{"formula": "tetragonal FeCoPd", "sg": "I4mm, #107", "case": "neutral Fe antisite on the Pd site (FePd), 27-atom cell", "xc": "DFT (PBE)", "average DOS within approximately ±0.4 eV of the Fermi level [states/eV per atom]": 0.940, "spin polarization P close to the Fermi level [%]": -65.47, "net spin magnetization integrated over the cell [Bohr magnetons]": 46.96, "maximum local spin moment [Bohr magnetons]": 2.874}
{"formula": "Pt", "sg": "Fm-3m", "case": "neutral H interstitial, 27-atom cell", "xc": "DFT (PBEsol)", "average DOS within approximately ±0.4 eV of the Fermi level [states/eV per atom]": 1.362}
{"formula": "Ru2Ni", "sg": "P-3m1", "case": "Ag substituting for Ni, 25% Ag", "xc": "DFT-LDA", "average DOS within approximately ±0.4 eV of the Fermi level [states/eV per atom]": 1.196}
{"formula": "rhombohedral Ti2CrWC4", "sg": "R-3m, #166", "xc": "DFT (PBEsol)", "average DOS within approximately ±0.4 eV of the Fermi level [states/eV per atom]": 0.490}
{"formula": "hexagonal NbMoTe4", "sg": "P-6m2, #187", "xc": "optB88-vdW", "average DOS within approximately ±0.4 eV of the Fermi level [states/eV per atom]": 0.476}
{"formula": "trigonal ZrWC", "sg": "P3m1, #156", "xc": "DFT-LDA", "average DOS within approximately ±0.4 eV of the Fermi level [states/eV per atom]": 0.597}
{"formula": "hexagonal Cu2GaBi", "sg": "P-6m2, #187", "xc": "DFT (PBEsol)", "remark": "doubtful", "average DOS within approximately ±0.4 eV of the Fermi level [states/eV per atom]": 0.306}
{"formula": "rhombohedral InCo3BiS2", "sg": "R-3m, #166", "xc": "DFT-LDA", "average DOS within approximately ±0.4 eV of the Fermi level [states/eV per atom]": 0.607, "spin polarization P close to the Fermi level [%]": 1.58, "maximum local spin moment [Bohr magnetons]": 0.271}
{"formula": "rhombohedral In2NAs", "sg": "R3m, #160", "xc": "DFT-LDA", "average DOS within approximately ±0.4 eV of the Fermi level [states/eV per atom]": 0.186}
{"formula": "RbCu4S3", "sg": "P4/mmm", "case": "Te substituting for S (8-fold site), 1 in 12", "xc": "r2SCAN meta-GGA", "remark": "doubtful", "average DOS within approximately ±0.4 eV of the Fermi level [states/eV per atom]": 0.391}
{"formula": "orthorhombic W2Mo2Ge3Si5", "sg": "Amm2, #38", "xc": "TPSS", "average DOS within approximately ±0.4 eV of the Fermi level [states/eV per atom]": 0.158}
{"formula": "hexagonal GaSe", "sg": "P6_3/mmc, #194", "case": "(11-20)-oriented surface, 3.8 Å film", "xc": "DFT (PBE)", "average DOS within approximately ±0.4 eV of the Fermi level [states/eV per atom]": 0.418}
{"formula": "monoclinic Co2NiSi6", "sg": "C2/m, #12", "xc": "DFT (PBEsol)", "average DOS within approximately ±0.4 eV of the Fermi level [states/eV per atom]": 0.248}
{"formula": "HfZrTaSe6", "case": "neutral Se vacancy (next to 1 Hf and 2 Zr) in a sheet, 27-atom cell", "xc": "DFT (PBE)", "average DOS within approximately ±0.4 eV of the Fermi level [states/eV per atom]": 0.388}
{"formula": "WSiC2", "sg": "P63mc", "xc": "LAK", "average DOS within approximately ±0.4 eV of the Fermi level [states/eV per atom]": 0.351}
{"formula": "triclinic Co2AgCu", "sg": "P1, #1", "xc": "r2SCAN meta-GGA", "average DOS within approximately ±0.4 eV of the Fermi level [states/eV per atom]": 0.665, "spin polarization P close to the Fermi level [%]": -60.58, "maximum local spin moment [Bohr magnetons]": 1.933}
{"formula": "VMo3N4", "sg": "P-3m1", "case": "neutral B interstitial, 32-atom cell", "xc": "vdW-DF-C09", "average DOS within approximately ±0.4 eV of the Fermi level [states/eV per atom]": 0.464}
{"formula": "tetragonal ZrNbO4", "sg": "P-4m2, #115", "xc": "DFT (PBE)", "remark": "doubtful", "average DOS within approximately ±0.4 eV of the Fermi level [states/eV per atom]": 0.510}
{"formula": "orthorhombic Ti3C2N", "sg": "Immm, #71", "xc": "DFT (PBEsol)", "average DOS within approximately ±0.4 eV of the Fermi level [states/eV per atom]": 0.254, "ħω_p (directional average) [eV]": 5.343, "ρ_0λ averaged over transport directions [10⁻¹⁶ Ω m²]": 10.99, "energy of mixing ΔE_mix (reference states: TiN and TiC, both in space group Fm-3m) [meV atom⁻¹]": -34.66}
{"formula": "hexagonal Ca3VCAs2", "sg": "P-6m2, #187", "xc": "PW91", "average DOS within approximately ±0.4 eV of the Fermi level [states/eV per atom]": 0.651, "spin polarization P close to the Fermi level [%]": 16.67, "maximum local spin moment [Bohr magnetons]": 1.825}
{"formula": "trigonal SnGe5Si2", "sg": "P3m1, #156", "xc": "DFT-LDA", "average DOS within approximately ±0.4 eV of the Fermi level [states/eV per atom]": 0.066}
{"formula": "monoclinic Si6CGe5", "sg": "Cm, #8", "case": "Al substituting for Si (AlSi) (site 3 of 6), 1 in 18", "xc": "DFT-LDA", "average DOS within approximately ±0.4 eV of the Fermi level [states/eV per atom]": 0.117}
{"formula": "cubic Fe6AlInC2", "sg": "Fm-3m, #225", "case": "Hf substituting for Fe (HfFe), 8.33% Hf", "xc": "DFT (PBE)", "average DOS within approximately ±0.4 eV of the Fermi level [states/eV per atom]": 0.960, "spin polarization P close to the Fermi level [%]": -26.91, "net spin magnetization integrated over the cell [Bohr magnetons]": 12.91, "maximum local spin moment [Bohr magnetons]": 1.704}
{"formula": "rhombohedral SnSi3Ge4", "sg": "R3m, #160", "case": "neutral vacancy on the Ge sublattice (VGe) (site 4 of 4), 32-atom cell", "xc": "DFT (PBE)", "average DOS within approximately ±0.4 eV of the Fermi level [states/eV per atom]": 0.188}